At the HSE06@PBE level, a sheet of InS (+6% biaxial strain in its plane) shows a conduction band minimum below the vacuum level of 4.91 eV. According to GGA-PBE, a sheet of WMoSeS2Te (uniaxial Δa/a_0 = +0.8%, with a the shortest lattice vector) (remark: doubtful) has a conduction band minimum below the vacuum level of 4.38 eV. According to DFT-LDA, a sheet of TlGaSSe (remark: doubtful) has a conduction band minimum below the vacuum level of 4.74 eV. At the HSE06 hybrid DFT level, a sheet of GaSbSe2Te (remark: doubtful) shows a conduction band minimum below the vacuum level of 4.65 eV.